Calculated properties

According to rev-vdW-DF2, the splitting of Ti(C₂H₅)Cl₃* into TiCl₃* and C₂H₅* on the Al₃Ti(110) surface with aluminum as the outermost layer has a Ti-C distance in the transition state (breaking bond) of 3.73 Å, a magnitude of the transition state's imaginary frequency (rigid slab) of 87 cm-1, a net Bader charge on the adsorbate in the transition state of -1.88 e and a zero-point correction to the forward barrier of -0.06 eV.
At the harmonic transition-state theory on RPBE//rev-vdW-DF2 level, the reaction Rh(hfac)* → Rh(CF3C(O)CC(CF3)O)* + H* on Rh(211) (hfac: hexafluoroacetylacetonate) shows a log10 of the forward rate constant in s⁻¹ (200 °C) of -1.9, a log10 of the forward rate constant in s⁻¹ (300 °C) of 0.7, a log10 of the forward rate constant in s⁻¹ (400 °C) of 2.5 and a log10 of the backward rate constant in s⁻¹ (300 °C, per site at unit coverages) of -1.2.
At the r2SCAN+rVV10 level, the (0001) surface of rhombohedral antimony telluride in R3̄m (tetradymite structure, 20.7 Å slab, relaxed in the 1×1 cell, cut between atomic planes 2.98 Å apart, with Te outermost on both sides, for the outermost Te atom) shows an outward displacement from the bulk site of 0.00 Å, a lateral displacement from the bulk site of 0.00 Å, a Bader charge of -0.36 e and a shortest Te-Sb distance of 2.998 Å.
According to DFT-LDA, wurtzite AlN with 25% In on the cation sublattice (zero stress, single Al₃₆In₁₂N₄₈ SQS, monodomain state) (remark: not checked against measurements) has an elastic constant C11 of 340 GPa, an elastic constant C12 of 135 GPa, an elastic constant C13 of 109 GPa, an elastic constant C33 of 343 GPa and an elastic constant C44 of 92 GPa.
According to optB88-vdW//r2SCAN+rVV10, the reaction benzaldehyde → C7H6O* (in which the surface's Si-N bond parts) on a-Si₃N₄ surface bearing 4.3 NH₂ groups and 4.3 NH groups per nm² (1.16 nm² of surface per supercell) (remark: r2SCAN+rVV10 missed its lab check on barriers; its edge-sharing tetrahedra may be unusually reactive; one patch of a glass that a learned potential made; the slab has a lower form) has an activation barrier (from the adsorbed state) of 1.23 eV and a transition-state energy (relative to the separated reactants) of 0.34 eV.
According to rev-vdW-DF2//r2SCAN+rVV10, HfCl4 adsorbed on a full inhibitor layer of bis(dimethylamino)dimethylsilane (bound by SiMe2(NMe2)2 + 2 H* → SiC4H13N* + C2H7N; 2.0 per nm²), less one molecule per cell, on amorphous WO3 with 4.1 OH per nm² (a model of tungsten's native oxide) (1.46 nm² cell) (remark: not checked against measurements; one patch of a glass that a learned potential made) has a molecular adsorption energy (negative if bound) of -1.73 eV.
At the vdW-DF2 level, hexafluoroacetylacetone (enol) adsorbed on bare Mo(110) (undissociated, 0.89 molecules/nm²) (remark: the same calculation in r2SCAN+rVV10 missed its lab check) shows an adsorption energy (negative if bound) of -2.13 eV.
According to PBE0-D3(BJ)//ωB97X-D3(BJ), the gas-phase dissociation TiCpCl → TiCl + Cp (remark: not checked against measurements) has a bond dissociation energy at 0 K of 4.52 eV.
According to r2SCAN+rVV10, Si₀.₅Ge₀.₅(100)-(2×1) with Cl-capped dimers (one Cl per dimer atom) and adsorbed SiCl₄ (undissociated, 0.82 molecules/nm²) (remark: not checked against measurements; one random arrangement of the alloy) has an adsorption energy (negative if bound) of -0.29 eV.
At the GGA-PBEsol level, Cu_3 supported on non-terminated Ge(100) with a p(2×2) buckled-dimer structure (before reaction with the surface) (remark: the same calculation in r2SCAN+rVV10 missed its lab check; may include a change of the surface itself; an atom lies within the surface) shows an energy of the heaped or upright form less the flat-lying form of -0.59 eV.
At the HISS level, interstitial Re in diamond cubic Si in Fd-3m (net spin 0 μB at charge +1 and 1 μB at charge 0) (remark: such values missed their lab check) shows a vertical emission energy if radiative (electron capture at charge +1) of 0.39 eV, a vertical photoionization energy (electron release from charge 0) of 0.43 eV, a vertical emission energy if radiative (hole capture at charge 0) of 0.99 eV and a vertical photoionization energy (hole release from charge +1) of 1.03 eV.
At the r²SCAN level, Mo on the Zn site in B4 zinc oxide (charge state +4) (remark: such values missed their lab check, which had only other elements) shows an initial-state Zn 2p binding-energy shift from the perfect crystal (mean over 3 atoms 3.3 Å from the defect's centre) of 2.15 eV, an initial-state Zn 2p binding-energy shift from the perfect crystal (mean over 6 atoms 3.4 Å from the defect's centre) of 1.88 eV, an initial-state Zn 2p binding-energy shift from the perfect crystal (one atom 3.5 Å from the defect's centre) of 1.95 eV and an initial-state Zn 2p binding-energy shift from the perfect crystal (one atom 5.5 Å from the defect's centre) of 2.09 eV.
According to r2SCAN+rVV10, La-Nb co-doped m-Hf₀.₅Zr₀.₅O₂ (P21/c), 12.5 cat% La and 12.5 cat% Nb (σ = 0, single SQS configuration, Hf₁₂Zr₁₂La₄Nb₄O₆₄) has a mean Bader charge of La of 2.14 e, a mean Bader charge of Hf of 2.72 e, a mean Bader charge of Zr of 2.68 e, a mean Bader charge of Nb of 2.86 e and a mean Bader charge of O of -1.32 e.
According to rev-vdW-DF2, SiCl₃OCH(CH₂N(CH₃)₂)(CH₃)* → dmap* + SiCl₃* on Ni-terminated δ-Ni₂Si(100) (b < a < c) (dmap: 1-dimethylamino-2-propoxide) (remark: it probably has a faster way to split; DFT didn't follow the whole path) has a O-Si distance in the transition state (breaking bond) of 2.59 Å, a magnitude of the transition state's imaginary frequency (rigid slab) of 139 cm-1, a net Bader charge on the adsorbate in the transition state of -0.64 e and a zero-point correction to the forward barrier of -0.05 eV.
At the r²SCAN level, an In atom (bonded to 5 O; to 6 O without the defect; 3.46 Å from the defect) at interstitial H (charge -1; as H on metal; nearest metals Zn at 1.7 Å, Zn at 1.7 Å, Ga at 2.2 Å, In at 2.8 Å and In at 3.0 Å) in amorphous InGaZnO4 (remark: not checked against measurements; a learned potential made the glass; usually not the lowest form at this charge; without the cell's charged background, about 0.2 eV higher per unit of positive charge; with the core hole its sign may differ) shows an initial-state In 1s binding-energy shift (relative to its element's mean in the defect-free film) of -0.01 eV and an initial-state In 1s binding-energy shift (relative to the same atom without the defect) of -0.14 eV.
At the r2SCAN-D4/SMD//B3LYP-D4 with no outer waters level, the aqueous conversion of [Zn(NH3)2(H2O)4]²⁺ (octahedral, singlet) to [Zn(NH3)2(H2O)2]²⁺ (tetrahedral, singlet) (balanced by liquid water) (remark: not checked against measurements) shows a standard Gibbs energy change at 25 °C of 2.4 kJ/mol.
At the HSE06 on r2SCAN geometries level, a Zn atom (bonded to 4 O; 3.52 Å from the defect) at an O vacancy holding two H (charge +2; as one H on metal and a hydroxyl; the missing O was bonded to 1 In, 1 Ga and 2 Zn; nearest metals Zn at 1.7 Å, Ga at 2.0 Å, Zn at 2.1 Å, In at 3.0 Å and Ga at 3.4 Å) in amorphous multicomponent oxide with In, Ga and Zn cations in a mole ratio of 3:1:2 (remark: such values missed their lab check; a learned potential made the glass; includes a lasting rearrangement of the glass) shows a quadrupole coupling C_Q of ⁶⁷Zn of 20.9 MHz.
According to r2SCAN with half a core hole, an O atom (neighbours Ga at 1.81 Å (which has 4 O), Ga at 1.83 Å (4 O), In at 2.19 Å (6 O); 1.63 Å from the defect) at an O vacancy (charge +2; the missing O was bonded to 1 In and 3 Ga; nearest metals In at 2.0 Å, Ga at 2.3 Å, Ga at 2.5 Å, Ga at 2.6 Å and Ga at 2.9 Å) in amorphous ternary oxide containing indium and gallium in a mole ratio of 1 to 1 (remark: such values missed their lab check; a learned potential made the glass) has a shift of the onset of the O K-edge absorption (relative to the same atom without the defect) of -0.08 eV and a shift of the centroid of the O K-edge absorption (relative to the same atom without the defect) of 0.48 eV.
At the ωB97M-V//ωB97X-D3(BJ) level, the gas-phase dissociation B2Cl4⁻ → BCl2⁻ + BCl2 (parent molecule: diboron tetrachloride) (remark: not checked against measurements) shows a dissociation energy at 0 K of 4.81 eV.
According to transition-state theory on r2SCAN+rVV10, the reaction Mo(NtBu)2(NMe2)2 → C12H29MoN4* + H* (by C-H scission; Mo(NtBu)2(NMe2)2 = bis(tert-butylimido)bis(dimethylamido)molybdenum) on bare Pt(111) (1.07 nm² cell, gas at 10 Pa) (remark: this method missed its lab check on sticking probabilities; its electronic state is in doubt; with estimated vibrations) has a Arrhenius activation energy of the reaction from the adsorbed state (250 °C) of 0.57 eV, a log10 of the prefactor of the reaction from the adsorbed state in s⁻¹ (250 °C) of 13.0, a log10 of the rate constant of the reaction from the adsorbed state in s⁻¹ (250 °C) of 7.5, a log10 of the reverse rate constant in s⁻¹ (250 °C) of 1.6 and a log10 of the reaction probability per collision (250 °C) of 0.0.
According to DD-RSH-CAM, Ag on Si's site in 3C-SiC in F-43m (remark: less sure for a partly filled d or f shell; a charge may not be stable) has a transition level above valence band (-1/-2) of 2.27 eV and a transition level below conduction band (-1/-2) of 0.17 eV.
According to rev-vdW-DF2, the (111) face of aluminum with one boron atom incorporated substitutionally in its first atomic layer (B moves off-site on relaxation) (remark: this method missed its lab check on pure metals) has a substitution energy (B taken from gaseous BH3 minus 3/2 H2, Al returned to solid Al) of 0.46 eV and a segregation energy (from the like site 4.7 Å deep, negative if this site is favored) of -0.21 eV.
According to binary-encounter-Bethe (BEB) theory on Hartree-Fock orbitals with an ωB97M-V threshold, gaseous IrF2(NH2) (name: amidodifluoroiridium) (remark: not checked against measurements; Hartree-Fock's electronic state may differ from DFT's) has a total electron-impact ionization cross section at 70 eV of 9.17 Å², a total electron-impact ionization cross section at 100 eV of 9.44 Å², a total electron-impact ionization cross section at 200 eV of 8.20 Å², a total electron-impact ionization cross section at 500 eV of 5.21 Å² and a total electron-impact ionization cross section at 1000 eV of 3.26 Å².
At the r2SCAN+rVV10 level, tetragonal HfO₂ (P42/nmc) whose cation sites are 3.12% Al and 3.12% Sc and whose O sites are 1.56% vacant for charge compensation (σ = 0, single SQS configuration, Hf₃₀AlScO₆₃) (remark: not checked against measurements; the tetragonal cell is distorted, and is tetragonal only on average) shows a shortest edge of the pseudocubic cell of 5.052 Å, a middle edge of the pseudocubic cell of 5.071 Å and a longest edge of the pseudocubic cell of 5.165 Å.
According to B2GP-PLYP-D3(BJ)//ωB97X-D3(BJ), the gas-phase dissociative electron attachment e⁻ + tBu-dad → (CH3)3CNCHCNC(CH3)3 + H⁻ (parent molecule: 1,4-di-tert-butyl-1,4-diazabutadiene) (remark: not checked against measurements) has a thermochemical threshold energy at 0 K of 3.47 eV.
According to ωB97M-V/SMD//B3LYP-D4, HCl attack on a Si(OSiH₃)F₂-OSiH₃ cluster representing SiO₂ with Si–O bond rupture in aqueous medium (associative reaction path, 1 M etchant as a preformed complex, 3 added explicit waters) (remark: this method missed its lab check) has a Gibbs energy of the product complex relative to the separated reactants (25 °C) of 66.6 kJ/mol.
At the r2SCAN on r2SCAN+rVV10 geometries level, one Ne atom in hydrogenated amorphous silicon carbonitride (SiCN:H) with 21% H (modelled as Si46N32C26H28) (at one cell's bottleneck, in a ring of 8 Si, 4 C and 4 N atoms, centred 1.64 Å from the nearest atom of the undisturbed glass, closest contact Ne to H 1.97 Å) (remark: not checked against measurements; the glass is a bond-switching model; the top is approximate, as no saddle converged) shows a barrier to permeation (highest point of the easiest path through the glass, relative to the free gas) of 0.82 eV and a barrier to diffusion (highest point of the easiest path through the glass, relative to the lowest site) of 0.88 eV.
At the HISS level, O-deficient site (V_O) with added H close to the a-Al₂O₃/a-InGaZnO₄ interface (5.1 Å from interface 1 on the amorphous Al₂O₃ side) (remark: one site in one model; a nearby site is lower; a lower state of another sort isn't counted; a lower structure may be missing; the passivant doesn't stay bonded at the defect; not checked against measurements) shows a binding energy (positive if bound) relative to a free H atom (Fermi level at the VBM of amorphous InGaZnO4) of 6.27 eV and a binding energy (positive if bound) relative to a free H atom (Fermi level at mid-gap of amorphous InGaZnO4) of 4.50 eV.
According to HSE06-D3(BJ)//r2SCAN+rVV10, the reaction O-[C3H9Si]* + MoO2Cl2 → O-MoOCl2(O[C3H9Si])* at a full inhibitor layer of (dimethylamino)trimethylsilane (bound by SiMe3(NMe2) + H* → SiC3H9* + C2H7N; 3.9 per nm²) on amorphous Ta₂O₅ with 4.7 OH/nm² (1.27 nm² of surface per supercell) (remark: not checked against measurements; one patch of a glass that a learned potential made; the slab has a lower form) has a transition-state energy (relative to the separated reactants) of 1.78 eV, an activation barrier (from the adsorbed state) of 2.32 eV and a reaction energy (from the separated reactants to the adsorbed products) of 0.26 eV.
At the transition-state theory on r2SCAN-D4//PBE0-D3(BJ) level, the gas-phase reaction Zr(NMe2)4 + H2O → Zr(NMe2)3(OH) + HNMe2 (remark: not checked against measurements; the reactants first form a complex; the barrier from the reactants' complex may be much higher) shows a log10 of the rate per molecule in s⁻¹ under 100 Pa of the co-reactant (200 °C) of 5.6, a log10 of the rate per molecule in s⁻¹ under 100 Pa of the co-reactant (300 °C) of 5.0 and a log10 of the rate per molecule in s⁻¹ under 100 Pa of the co-reactant (400 °C) of 4.6.
At the r2SCAN+rVV10 level, cubic rocksalt (B1) ZnO with 8.33% strontium substitution on the cation sublattice (σ = 0, single SQS configuration, Zn₄₄Sr₄O₄₈) shows a mean Bader charge of Zn of 1.31 e, a mean Bader charge of Sr of 1.54 e and a mean Bader charge of O of -1.33 e.
According to r2SCAN-D4//ωB97X-D3(BJ), gaseous MoCl2(OH) (name: dichloro(hydroxo)molybdenum) (remark: not checked against measurements) has a vertical ionization energy of 8.69 eV, an adiabatic ionization energy of 8.27 eV, a vertical electron affinity of 1.04 eV, an adiabatic electron affinity of 1.73 eV and an anion vertical detachment energy of 2.79 eV.